DFT results

[PBEsol] ZnAg [R-3m]: phonon resistivity ρ_ph perpendicular to c at T = 300 K = 6.077 μΩ cm, c-axis ρ_e-ph at 300 K = 4.717 μΩ cm, e-ph coupling constant = 0.392, mean free path l_e of conduction electrons at 300 K = 16.16 nm [lab value: ZnAg (phase not stated): resistivity 6.2 μΩ cm (298 K)]
[r2SCAN] YScCTe [P-3m1] (remark: doubtful): phonon resistivity ρ_ph perpendicular to c at T = 300 K = 51.52 μΩ cm, c-axis ρ_e-ph at 300 K = 326.1 μΩ cm, e-ph coupling constant = 0.214, mean free path l_e of conduction electrons at 300 K = 9.085 nm
[PBEsol] Sr2AgMg [P4/mmm], lattice parameters set to Sr2AgZn values: phonon resistivity ρ_ph perpendicular to c at T = 300 K = 17.05 μΩ cm, c-axis ρ_e-ph at 300 K = 20.70 μΩ cm, e-ph coupling constant = 0.396, mean free path l_e of conduction electrons at 300 K = 7.338 nm
[r2SCAN] NbVW [P4/nmm]: phonon resistivity ρ_ph perpendicular to c at T = 300 K = 14.96 μΩ cm, c-axis ρ_e-ph at 300 K = 38.05 μΩ cm, e-ph coupling constant = 0.785, mean free path l_e of conduction electrons at 300 K = 4.095 nm
[r2SCAN] Y3LiCu2 [P4/mmm]: phonon resistivity ρ_ph perpendicular to c at T = 300 K = 28.96 μΩ cm, c-axis ρ_e-ph at 300 K = 44.17 μΩ cm, e-ph coupling constant = 0.440, mean free path l_e of conduction electrons at 300 K = 4.667 nm
[r2SCAN] TiMoSb [I4mm]: phonon resistivity ρ_ph perpendicular to c at T = 300 K = 72.39 μΩ cm, c-axis ρ_e-ph at 300 K = 43.01 μΩ cm, e-ph coupling constant = 1.260, mean free path l_e of conduction electrons at 300 K = 1.894 nm
[r2SCAN] AlTiPt6 [P4/mmm]: phonon resistivity ρ_ph perpendicular to c at T = 300 K = 31.36 μΩ cm, c-axis ρ_e-ph at 300 K = 29.95 μΩ cm, e-ph coupling constant = 0.279, mean free path l_e of conduction electrons at 300 K = 6.457 nm
[r2SCAN] TaTiMoRh [P4mm]: phonon resistivity ρ_ph perpendicular to c at T = 300 K = 16.21 μΩ cm, c-axis ρ_e-ph at 300 K = 32.99 μΩ cm, e-ph coupling constant = 0.213, mean free path l_e of conduction electrons at 300 K = 13.19 nm